First-principles data

Crystal & Space group & System & Method & Remark & Result \\
\hline
a-SiO$_2$ (4.1 OH/nm²) & - & reaction [C4H10O3P]* + Mo(cht)(CO)3 → [C4H10O3P]Mo(cht)(CO)2* + CO (Mo(cht)(CO)3 = tricarbonyl(cycloheptatriene)molybdenum) at a full inhibitor layer of butylphosphonic acid (bound by BuPO3H2 + OH* → PC4H10O3* + H2O; 3.4 per nm²), 1.45 nm² cell, gas at 10 Pa & transition-state theory on ωB97M-V//r²SCAN+rVV10 & not checked against measurements; a spectator ligand has slipped on or left its metal; an unconfirmed saddle; one patch of a glass that a learned potential made; the slab has a lower form; with estimated vibrations & Arrhenius activation energy of the reaction from the adsorbed state at 250 °C 1.42 eV; log10(k/s⁻¹) from the adsorbed state at 250 °C -1.1; log10 of the back-reaction rate constant in s⁻¹ at 250 °C 6.8; log10 of the reaction probability at 250 °C -13.3 \\
gaseous triethoxyarsine (As(OEt)3) & - & As atom (bonded to 3 O), isolated molecule & PBEsol ΔSCF on r²SCAN+rVV10 geometries & its lab check passed, but lacked some of these elements; its calibration, in a metal, may not carry over & As 3d5/2 XPS binding energy on the vacuum scale with single-line experimental calibration 49.33 eV \\
V_O with 2 added F near the a-HfO$_2$/a-InGa$_3$Zn$_2$O$_8$ interface & - & 2.0 Å into the amorphous HfO2 from interface 1 & hybrid DFT (HSE06) & one site in one model & total spin moment in charge state +2 0.00 μB \\
low-density amorphous InGaZnO$_4$ (4.75 g/cm³) & - & Zn atom (bonded to 4 O; 1.94 Å from the defect) at an O vacancy (charge +2; the missing O was bonded to 1 In, 1 Ga and 1 Zn; nearest metals Zn at 1.9 Å, In at 2.2 Å, Ga at 2.5 Å, Ga at 3.2 Å and Ga at 3.3 Å) & HSE06 on r²SCAN geometries & such values missed their lab check; a learned potential made the glass & QCC C_Q for Zn-67 23.4 MHz \\
bare (0001) face of ruthenium & - & dicarbonyl(cyclopentadienyl)(ethyl)ruthenium adsorbed on a full inhibitor layer of bis(dimethylamino)dimethylsilane (bound by SiMe2(NMe2)2 → SiC6H17N2* + ½ H2; 1.9 per nm²), less one molecule per cell,, 1.57 nm² cell, gas at 10 Pa & transition-state theory on rev-vdW-DF2//r²SCAN+rVV10 & not checked against measurements; with estimated vibrations & base-10 logarithm of the equilibrium fractional coverage of the intact adsorbate at 250 °C, without reactions 0.0 \\
Ni at the Σ9 symmetric tilt GB in bcc Mo with boundary plane (114) and tilt axis [1$\bar{1}$0] & - & substituting for Mo, 2.37 solute atoms per nm² & r²SCAN + Landauer transport & this method missed its lab check on pure metals' clean boundaries & change in specific resistance relative to the clean grain boundary -0.009 fΩ m²; AR 0.882 fΩ m²; mean electron reflectivity 52.0 %; Landauer conductance per unit area 0.5898 ×10¹⁵ S/m² \\
TiSi$_2$ & Fddd, #70 & free-standing [010] nanowire (d = 0.95 nm), with a the shortest axis and c the longest, 42 atoms per repeat, as Ti14Si28 & RPBE on rescaled r²SCAN geometries & this method missed its lab check on elements' work functions; partly reconstructed from the ideal cut & workfunction ϕ 3.80 eV \\
the gas-phase reaction PdCp(allyl) + HF → Pd(allyl)F + CpH & - & - & transition-state theory on CCSD(T)//PBE0-D3(BJ) & not checked against measurements; the saddle lies below the separated products; the barrier from the reactants' complex may be much higher & log10(k$_{obs}$/s⁻¹) under pseudo-first-order conditions, 100 Pa co-reactant, 200 °C -4.0; log10(k$_{obs}$/s⁻¹) under pseudo-first-order conditions, 100 Pa co-reactant, 300 °C -2.6; log10(k$_{obs}$/s⁻¹) under pseudo-first-order conditions, 100 Pa co-reactant, 400 °C -1.8 \\
TiAl$_3$ & I4/mmm, #139 & In diffusing by the vacancy mechanism, on Al's site, paired with a vacancy of Al & RPBE on r²SCAN geometries & not checked against measurements; an upper bound; activation energies built on it missed their lab check & migration barrier within the (001) plane 0.82 eV; upper bound on the 3D migration barrier 1.29 eV; maximum saddle-point energy of the dopant-moving jumps, with the lowest dopant–vacancy pair as zero 0.60 eV \\
non-crystalline In-Ga oxide of metal composition In:Ga = 3:1 & - & O atom (bonded to 4 In; 2.51 Å from the defect) at an O vacancy holding two H (charge 0; as two H on metals; the missing O was bonded to 2 In and 2 Ga; nearest metals Ga at 2.1 Å, In at 2.1 Å, Ga at 2.2 Å, In at 2.5 Å and Ga at 3.3 Å) & DFT (r2SCAN) & such values missed their lab check; a learned potential made the glass & C_Q(¹⁷O) 1.11 MHz; EFG tensor asymmetry 0.84 \\
SiH$_3$OCH(CH$_2$N(CH$_3$)$_2$)(CH$_3$) adsorbed on Si-terminated NiSi$_2$(111) & - & - & rev-vdW-DF2 & some starts fell apart, so it may be short-lived & shortest N–Si bond length between adsorbate and surface 2.16 angstrom; maximum C-C bond length within the adsorbate 1.54 angstrom; largest C-N bond length inside the adsorbate 1.50 angstrom; carbon–oxygen bond length in the adsorbate 1.44 angstrom; oxygen–silicon bond length in the adsorbate 1.66 angstrom; largest Si-H bond length inside the adsorbate 1.50 angstrom \\
m-HfO$_2$ & - & defect pair of Zr incorporated on the Hf sublattice and H at an interstitial site, charge +1, atom: Zr with 7 O at 2.04 to 2.30 Å, part of the defect & DFT (r2SCAN) & - & QTAIM atomic charge of Zr in the ground state 2.66 e \\